dissociative attachment process e + RhCl2(NH2) → Cl⁻ + RhCl(NH2) in the gas phase; ωB97M-V//ωB97X-D3(BJ) (remark: not checked against measurements; unsure, as CCSD(T) disagrees; a ground state's spin is unsure); thermochemical threshold at 0 K: -0.94 eV
Al4Ca in I4/mmm, missing Ca atom; PBEsol + transition-state theory with r²SCAN vibrations (remark: the same calculation in r2SCAN missed its lab check on diffusion in compounds; a lower path may exist); log₁₀(D_d / cm² s⁻¹) of the defect itself at 300 °C, perpendicular to the c axis: -24.7
non-crystalline In–Ga–Zn oxide with [In]:[Ga]:[Zn] = 3:1:1, In atom (bonded to 5 O; 3.48 Å from the defect) at an O vacancy (charge +2; the missing O was bonded to 2 In, 1 Ga and 1 Zn; nearest metals Zn at 2.1 Å, In at 2.4 Å, Ga at 2.5 Å, In at 2.7 Å and Zn at 3.3 Å); HSE06 on r²SCAN geometries (remark: such values missed their lab check, which had only other elements; a learned potential made the glass; includes a lasting rearrangement of the glass); quadrupole coupling constant C_Q of ¹¹⁵In: -226 MHz
CH on Mo(110), 1.12 nm² cell; optB88-vdW//rev-vdW-DF2; adlayer formation energy per adsorbate at 0.9/nm², with gaseous CH4 and H2 as reference states: 0.21 eV; adlayer formation energy per adsorbate at 3.6/nm², with gaseous CH4 and H2 as reference states: 0.16 eV; adlayer formation energy per adsorbate at 5.3/nm², with gaseous CH4 and H2 as reference states: 0.35 eV; adlayer formation energy per adsorbate at 7.1/nm², with gaseous CH4 and H2 as reference states: 0.43 eV; adlayer formation energy per adsorbate at 8.9/nm², with gaseous CH4 and H2 as reference states: 0.58 eV; adlayer formation energy per adsorbate at 10.7/nm², with gaseous CH4 and H2 as reference states: 0.71 eV